First-principles data

gas-phase metathesis reaction Ni(C5H7O2)2 + SiCl₄ ⟶ Ni(C5H7O2)Cl + SiCl₃OC(CH₃)(CHC(CH₃)(O)), acac: acetylacetonate
functional: transition-state theory with Eckart tunneling on ωB97M-V//ωB97X-D3(BJ)
remark: not checked against measurements; a ground state's spin is unsure; overstated, as the saddle lies below the reactants
log10 of the reaction efficiency k/k_coll at 100 °C in the high-pressure limit: -6.7
log10 of the reaction efficiency k/k_coll at 200 °C in the high-pressure limit: -6.7
log10 of the reaction efficiency k/k_coll at 300 °C in the high-pressure limit: -6.7
log10 of the reaction efficiency k/k_coll at 400 °C in the high-pressure limit: -6.6

gas-phase protolytic ligand exchange between RuCl₄ and (CH₃)₃CNH₂ forming Ru((CH₃)₃CNH)Cl₃ and HCl
functional: transition-state theory with Eckart tunneling on ωB97M-V//ωB97X-D3(BJ)
remark: this method missed its lab check on rates; a ground state's spin is unsure
log10 of the reaction efficiency k/k_coll at 100 °C in the high-pressure limit: -9.4
log10 of the reaction efficiency k/k_coll at 200 °C in the high-pressure limit: -8.6
log10 of the reaction efficiency k/k_coll at 300 °C in the high-pressure limit: -8.1
log10 of the reaction efficiency k/k_coll at 400 °C in the high-pressure limit: -7.7

homogeneous gas reaction In(CH₃)₃ + F → In(CH₂)(CH₃)₂ + HF (abstraction by F)
functional: transition-state theory with Eckart tunneling on ωB97M-V//ωB97X-D3(BJ)
remark: in ωB97M-V at 300 °C it's limited by collisions, so only an upper bound; overstated, as the saddle lies below the reactants; the pair may be trapped as a complex
log10 of the reaction efficiency k/k_coll at 100 °C in the high-pressure limit: 0.0
log10 of the reaction efficiency k/k_coll at 200 °C in the high-pressure limit: 0.0
log10 of the reaction efficiency k/k_coll at 300 °C in the high-pressure limit: 0.0
log10 of the reaction efficiency k/k_coll at 400 °C in the high-pressure limit: 0.0

gas-phase ligand exchange Al(CH3CH(CH3)O)(CH3)2 + GeH4 → AlH(CH3CH(CH3)O)(CH3) + GeH3CH3
functional: transition-state theory with Eckart tunneling on ωB97M-V//ωB97X-D3(BJ)
remark: not checked against measurements
log10 of the reaction efficiency k/k_coll at 100 °C in the high-pressure limit: -24.3
log10 of the reaction efficiency k/k_coll at 200 °C in the high-pressure limit: -20.3
log10 of the reaction efficiency k/k_coll at 300 °C in the high-pressure limit: -17.7
log10 of the reaction efficiency k/k_coll at 400 °C in the high-pressure limit: -15.9

gas-phase abstraction WH2Cp2 + O → WHCp2 + OH
functional: transition-state theory with Eckart tunneling on ωB97M-V//ωB97X-D3(BJ)
remark: not checked against measurements; in ωB97M-V at 300 °C it's limited by collisions, so only an upper bound; the pair may lose H2 instead; overstated, as the saddle lies below the reactants; the pair may be trapped as a complex; strong spin-orbit coupling is left out
log10 of the reaction efficiency k/k_coll at 100 °C in the high-pressure limit: 0.0
log10 of the reaction efficiency k/k_coll at 200 °C in the high-pressure limit: 0.0
log10 of the reaction efficiency k/k_coll at 300 °C in the high-pressure limit: 0.0
log10 of the reaction efficiency k/k_coll at 400 °C in the high-pressure limit: 0.0

ligand-exchange reaction (cod)PtH(CH₃) + SiH₄ → (cod)PtH₂ + SiH₃CH₃ in the gas phase, cod: 1,5-cyclooctadiene
functional: transition-state theory with Eckart tunneling on ωB97M-V//ωB97X-D3(BJ)
remark: not checked against measurements
log10 of the reaction efficiency k/k_coll at 100 °C in the high-pressure limit: -16.7
log10 of the reaction efficiency k/k_coll at 200 °C in the high-pressure limit: -14.3
log10 of the reaction efficiency k/k_coll at 300 °C in the high-pressure limit: -12.7
log10 of the reaction efficiency k/k_coll at 400 °C in the high-pressure limit: -11.5